DD-PBE0 predicts that O at an interstitial site in amorphous In-Ga-Zn oxide (In:Ga:Zn = 3:1:2 at. ratio) (at a site where it rests at charge 0 as a peroxide ion, with O bonded to Ga at 1.86 Å, In at 2.27 Å, and O bonded to Zn at 2.02 Å, In at 2.32 Å, Fermi level at the conduction band minimum, against ½O2) (remark: a learned potential made the glass; not checked against measurements, and a related check on crystals missed; a single hole may be bound too weakly; one site in one model) has a formation energy of the defect in the -1 charge state of 0.35 eV. B2GP-PLYP-D3(BJ)//ωB97X-D3(BJ) predicts that the gas-phase dissociative ionization e⁻ + SbEtCl2 → SbEtCl⁺ + Cl + 2 e⁻ (remark: not checked against measurements) has a thermochemical reaction threshold ΔE(0 K) of 11.25 eV. r2SCAN+rVV10//rev-vdW-DF2 predicts that the reaction Ru(dmbd)(CO)3* + O* → Ru(CO)3* + CH3C(CH2)C(CH2)(CH3)O* on Ru(0001) precovered with 5.0 O per nm² (1.59 nm² cell, dmbd: 2,3-dimethylbutadiene) (remark: the same calculation in rev-vdW-DF2 missed its lab check on clean surfaces' barriers; only an estimate, as no saddle converged; the clean surface's cell may differ in width; the clean surface's value is doubtful) has a TS energy shift, covered minus clean surface, gas-referenced of 2.74 eV. r2SCAN ΔSCF predicts that a Zn atom (neighbours O at 1.95, 1.98 and 2.08 Å; H at 1.75 Å; nearest metal Zn at 2.80 Å; 1.75 Å from the defect) at interstitial H (charge -1; as H on metal; nearest metals Zn at 1.7 Å, Zn at 1.8 Å, Zn at 2.7 Å, Zn at 3.1 Å and Zn at 3.2 Å) in amorphous oxide with a metal composition of In:Ga:Zn = 5:1:6 (remark: not checked against measurements; a learned potential made the glass; usually not the lowest form at this charge; without the cell's charged background, about 0.2 eV higher per unit of positive charge) has a Zn 2p BE shift vs. mean Zn BE of the defect-free film of 0.05 eV. r2SCAN + T-matrix and Boltzmann transport predicts that N(O) in monoclinic Ga2O3 (N off-center from the threefold O site adjoining two tetrahedrally coordinated Ga, charge state +1, at 1×10²⁰ defects cm⁻³, direction-averaged, excluding scattering by free carriers) (remark: this method missed its lab check on dopants that give free carriers; the defect's scattering is probably a little low) has a phonon thermal conductivity k_ph at 300 K for a Casimir length of 20 nm of 5.49 W/(m·K), a phonon thermal conductivity k_ph at 300 K for a Casimir length of 100 nm of 8.90 W/(m·K) and a phonon thermal conductivity k_ph at 300 K for a Casimir length of 1000 nm of 13.7 W/(m·K). optB88-vdW//rev-vdW-DF2 gives CH3CH2CH3* → CH3CH2CH2* + H* on Cu(111) (remark: not checked against measurements) a reaction energy at infinite separation of the adsorbed species of 1.04 eV. r2SCAN meta-GGA predicts that a V(Si)-P(C) pair in 4H-SiC (hk configuration, Si(h) and C(k) sites, total magnetic moment 1 μ_B for q = 0 and 0 μ_B for q = -1) (remark: the same atoms are lower as another defect; the spin is unsure; it has rearranged away from the named sites; such energies were too low in their lab check) has an E_abs for electron photoemission to the conduction band from q = -1 (vertical) of 1.68 eV and a vertical transition energy for radiative hole capture, initial charge state -1 of 0.92 eV. r2SCAN meta-GGA predicts that an O atom (bonded to 1 In, 1 Ga and 1 Zn at 1.81 to 2.08 Å) in amorphous oxide with a metal composition of In:Ga:Zn = 4:1:1 (defect-free, melt-quenched sample 2) (remark: such values missed their lab check; a learned potential made the glass) has a ¹⁷O quadrupole coupling C_Q (eQV_zz/h) of 5.05 MHz and a η (EFG) of 0.43. harmonic transition-state theory on r2SCAN+rVV10//rev-vdW-DF2 gives the reaction cyclo[C(CH2CH3)CH2CH2CHCH]* → EtCpH* + H* on Ni/Si-terminated NiSi(010) (axes b < a < c) (EtCpH: 1-ethylcyclopentadiene) (remark: the same calculation in rev-vdW-DF2 missed its lab check on barriers) a log₁₀ of the forward rate constant k_f (s⁻¹) at 200 °C of 9.5, a log₁₀ of the forward rate constant k_f (s⁻¹) at 300 °C of 10.1, a log₁₀ of the forward rate constant k_f (s⁻¹) at 400 °C of 10.5 and a 300 °C reverse rate constant per site at unit coverages, log10(k/s⁻¹) of 3.6. r2SCAN+rVV10//rev-vdW-DF2 predicts that the surface reaction CHCHCHCHCHC(ads) + O(ads) → CCHCHCHCHC(ads) + OH(ads) on Rh(111) (remark: the same calculation in rev-vdW-DF2 missed its lab check; the slab's lower magnetic state isn't used) has an E_act vs. separately adsorbed reactants of 1.44 eV. ωB97X-D3(BJ) predicts that an intermediate of the gas-phase ligand exchange Mo(CH2CHCH2)Cp(CO)2 + Al(CH3)3 → Mo(CH2CHCH2)(CH3)(CO)2 + Al(CH3)2Cp (S = 0, new bonds formed and old bonds not yet broken) has an Al–C distance (bond formed in the reaction) of 2.09 angstrom and an Al-C Mayer bond order (bond formed by the reaction) of 0.90. LAK on r2SCAN geometries gives an O atom (neighbours Zn at 1.92 Å (which has 3 O), Zn at 1.93 Å (4 O), Zn at 2.01 Å (4 O), In at 2.13 Å (6 O); 2.42 Å from the defect) with the most spin in its sphere at interstitial H (charge 0; as H on metal; nearest metals Zn at 1.6 Å, Zn at 1.7 Å, Zn at 2.8 Å, In at 2.9 Å and Zn at 3.4 Å) in amorphous In-Zn-O with In:Zn = 1:3 (remark: a learned potential made the glass; the structure isn't a minimum in HSE06; this form is never the stable one in HSE06) a s-projected atomic spin population (PAW sphere) of 0.004 electrons and a spin-up minus spin-down p occupancy of the atom's PAW sphere of 0.146 electrons. LAK on r2SCAN+rVV10 geometries gives substitutionally doped 2H-WS2 (P63/mmc, Br on S, site fraction 6.25%, N_Br = 2.3×10²¹ cm⁻³) (neutral dopants periodically arranged in the layered bulk, cell fixed to the undoped r2SCAN+rVV10 one, spin-orbit interaction omitted) (remark: the same calculation in HSE06 missed its lab check) a m*_opt (undoped host, rigid bands, same electron concentration) of 0.646 mₑ and a rigid-band unscreened plasma energy of the pristine host at equal electron density of 2.22 eV. PBEsol on HSE06 geometries gives S(Si) in diamond cubic Si (charge +1, spin 1/2, about C3v symmetry, nucleus: Si with 3 Si at 2.35 Å and 1 S at 2.42 Å, 3.97 Å from the atom with the most spin) (remark: the isotropic part lacks core polarization) an A_iso(²⁹Si) of -15.7 MHz and a silicon-29 dipolar hyperfine coupling constant (A∥ − A_iso)/2 of -9.04 MHz. PBEsol on HSE06 geometries predicts that Ni(Hf) in monoclinic HfO2 (charge 0, spin 1, about C1 symmetry, nucleus: O with 3 Hf at 2.04 to 2.18 Å, 4.02 Å from the atom with the most spin) (remark: the ground state is unsure; not a gapped ground state in this method) has a ¹⁷O Fermi contact term of -3.18 MHz, an anisotropic part b of the ¹⁷O hyperfine interaction (A∥ = a_iso + 2b) of -5.38 MHz, a ¹⁷O quadrupolar coupling constant C_Q of 1.08 MHz and a Voronoi atomic spin population ρ of 0.067 electrons. harmonic transition-state theory on rev-vdW-DF2 gives the reaction Mo((CH3)3CN)* → Mo(CH3C(CH2)(CH3)N)* + H* on Mo/N-terminated β-Mo2N(001) (remark: this method missed its lab check on barriers; the program warned about an electronic state) a log₁₀ of the forward rate constant k_f (s⁻¹) at 200 °C of 4.7, a log₁₀ of the forward rate constant k_f (s⁻¹) at 300 °C of 6.0 and a log₁₀ of the forward rate constant k_f (s⁻¹) at 400 °C of 7.0. r2SCAN-D4//ωB97X-D3(BJ) gives the gas-phase dissociative ionization e⁻ + AuCl(CNMe) → AuCl⁺ + CNMe + 2 e⁻ (CNMe: methyl isocyanide) (remark: not checked against measurements) a thermochemical reaction threshold ΔE(0 K) of 13.42 eV. optB88-vdW//r2SCAN+rVV10 predicts that the reaction O-H* + HfCl4 → O-HfCl3* + HCl at a full inhibitor layer of butylphosphonic acid (bound by BuPO3H2 + OH* → PC4H10O3* + H2O; 5.4 per nm²), less one molecule per cell, on amorphous Al2O3 with 7.2 OH per nm² (1.11 nm² cell) (remark: not checked against measurements; from a constrained structure, not a true saddle; one patch of a glass that a learned potential made; the products lie above the transition state; the reference layer relaxed to a lower form; the slab has a lower form; the top may be a constrained point on the way into the layer) has a saddle-point energy relative to the isolated reactants of -0.45 eV and a change in transition-state energy due to the inhibitor (inhibited − uninhibited, most favorable site on each) of 1.07 eV. r2SCAN meta-GGA predicts that an O atom (of a hydroxyl; neighbours In at 2.12 Å (which has 5 O), In at 2.28 Å (6 O), In at 2.30 Å (6 O); H at 0.987 Å; 0.99 Å from the defect) at interstitial H (charge +1; as a hydroxyl; nearest metals In at 2.4 Å, Ga at 2.7 Å, In at 2.7 Å, In at 2.8 Å and In at 2.9 Å) in amorphous In-Ga oxide (In:Ga = 3:1) (remark: such values missed their lab check; a learned potential made the glass) has a ¹⁷O quadrupole coupling C_Q (eQV_zz/h) of -4.39 MHz and a η (EFG) of 0.28. HSE06 ΔSCF on r2SCAN geometries gives a Ga atom (with a share of the trapped electrons; neighbours O at 1.90, 1.90 and 1.91 Å; nearest metal Zn at 2.49 Å; 1.42 Å from the defect) at an O vacancy (charge 0; the missing O was bonded to 2 Ga and 2 Zn; nearest metals Ga at 1.4 Å, Zn at 1.6 Å, Zn at 2.3 Å, Ga at 2.4 Å and Zn at 3.5 Å) in amorphous InGaZnO4 (remark: not checked against measurements; a learned potential made the glass) a Ga 2p BE shift vs. mean Ga BE of the defect-free film of -0.38 eV. rev-vdW-DF2 predicts that Se substituting for P in free-standing puckered monolayer black phosphorus (remark: such values missed their lab check) has an ε(0/+) − E_v of 0.01 eV, an E_c − ε(0/+) of 0.77 eV, a (+1/0) charge transition level relative to the vacuum level of -5.15 eV, an ε(−/0) − E_v of 0.90 eV, an E_c − ε(−/0) of -0.12 eV and a (0/-1) charge transition level relative to the vacuum level of -4.26 eV. r2SCAN meta-GGA predicts that diffusion of interstitial F in TiAl3 (#139) (at the energy maximum along the (001) in-plane migration path, 3 Al and 1 Ti around F) has a q_Bader(F) of -1.08 e and a volume of the F atom's Bader basin of 9.9 Å^3. rev-vdW-DF2 gives Al(N(CH3)2)(acac) adsorbed on Al/Co-terminated CoAl(110) (acac: acetylacetonate) (remark: this method missed its lab check) a formation energy (reference states: Al(s), CH4(g), H2O(g), NH3(g), H2(g)) of 2.84 eV. r2SCAN meta-GGA predicts that an Ru atom occupying an Ta site in amorphous Ta50C25N25 (mean value over the sites sampled) (remark: not checked against measurements; a learned potential made the glass) has a substitution energy with bulk Ru and bulk Ta as reference states of 1.21 eV.